Calculated properties

Task: estimate the PBE0 result for BaCu2GeSe4 in I222 (-0.75% biaxial strain in the (001) plane).
Answer: average volume per atom 26.1 Å³ per atom

Task: estimate the r²SCAN result for BiInO2S in #99.
Answer: minimum optical phonon frequency ω_min at the Γ point (imaginary modes negative) 67.55 cm⁻¹, mean high-frequency relative permittivity 6.304, static refractive index n(0) averaged over directions 2.511 and optical birefringence (extraordinary minus ordinary) -0.209

Q: What does PET-MAD-S 1.6 (machine-learned potential) give for Pb5HgSe3Te3 in #156?
A: The formation enthalpy is -0.50 eV atom⁻¹.

Q: What does vdW-DF2 give for KGaC2O6 in #148?
A: The formation enthalpy is -1.79 eV atom⁻¹.

Q: What does HSE give for Pd3Mg in #139?
A: The minimum optical phonon frequency ω_min at the Γ point (imaginary modes negative) is 127.3 cm⁻¹.

Task: estimate the HSE result for PtCoZnGa in #216 (remark: not the ground state; without LO-TO splitting).
Answer: highest Γ-point phonon frequency 193 cm⁻¹

Task: estimate the mBEEF result for KBaSb in #194.
Answer: average volume per atom 39.4 Å³ per atom

Task: estimate the PET-OMat-S (machine-learned potential) result for SrIr2In2 in #139.
Answer: average volume per atom 23.0 Å³ per atom